Simulation summary

compound & space group & case & functional & remark & result \\
\hline
CoAl & Pm-3m & Cl trapped at a vacancy of Co, Cl next to 8 Al and 5 Co & r²SCAN+rVV10 on rescaled r²SCAN geometries & not checked against measurements; run without spin, though r2SCAN would give the crystal moments; the small cell strains the interstitial, raising its energy & interstitial Cl–vacancy binding energy without zero-point correction (positive = attractive) 3.99 eV; zero-point-corrected vacancy binding energy E_bind of interstitial Cl (ZPE from r2SCAN, positive when binding is favorable) 4.04 eV \\
titanium disilicide & No. 70 & Cl bound to the Si vacancy, Cl coordinated by 5 Ti and 9 Si & r²SCAN+rVV10 on rescaled r²SCAN geometries & not checked against measurements & interstitial Cl–vacancy binding energy without zero-point correction (positive = attractive) 4.98 eV; zero-point-corrected vacancy binding energy E_bind of interstitial Cl (ZPE from r2SCAN, positive when binding is favorable) 4.98 eV \\
AlOs & No. 221 & Cl bound to the Os vacancy, Cl coordinated by 8 Al and 5 Os & PBEsol on rescaled r²SCAN geometries & not checked against measurements & interstitial Cl–vacancy binding energy without zero-point correction (positive = attractive) 4.41 eV; zero-point-corrected vacancy binding energy E_bind of interstitial Cl (ZPE from r2SCAN, positive when binding is favorable) 4.45 eV \\
rhodium & No. 225 & Cl–vacancy complex, Cl at a site neighboring 12 Rh & r2SCAN meta-GGA & not checked against measurements; the small cell strains the interstitial, raising its energy & interstitial Cl–vacancy binding energy without zero-point correction (positive = attractive) 4.38 eV; ZPE-corrected binding energy of interstitial chlorine to the vacancy (positive for attraction) 4.43 eV \\
ruthenium aluminide & No. 221 & Cl bound to the Ru vacancy, Cl coordinated by 8 Al and 3 Ru & r²SCAN+rVV10 on rescaled r²SCAN geometries & not checked against measurements & interstitial Cl–vacancy binding energy without zero-point correction (positive = attractive) 3.64 eV; zero-point-corrected vacancy binding energy E_bind of interstitial Cl (ZPE from r2SCAN, positive when binding is favorable) 3.69 eV \\
ruthenium monosilicide & No. 221 & Cl bound to the Ru vacancy, Cl coordinated by 6 Si and 2 Ru & RPBE on rescaled r²SCAN geometries & not checked against measurements; the small cell strains the interstitial, raising its energy & interstitial Cl–vacancy binding energy without zero-point correction (positive = attractive) 4.37 eV; zero-point-corrected vacancy binding energy E_bind of interstitial Cl (ZPE from r2SCAN, positive when binding is favorable) 4.38 eV \\